Calculated properties

Within r2SCAN+rVV10 on r2SCAN geometries, one impact of a neutral 50 eV Ar atom on free sheet of graphene (75° off-normal incidence, aimed along a line 1.77 Å from one top-layer C atom and 1.39 Å from another, substrate temperature 0 K, at the instant of maximum force on the projectile) (remark: not checked against measurements; one trajectory, not a mean) is found to have a system potential energy measured from that of the unperturbed target and the free projectile of 3.00 eV.